Computed values

Crystal & Space group & Theory & Heat of formation [eV per atom] \\
\hline
Nd2La3Ge3 & P6_3/mcm & DFT-r2SCAN & -0.82 \\
RuTa4N3 & P-6m2 & DFT-r2SCAN & -0.99 \\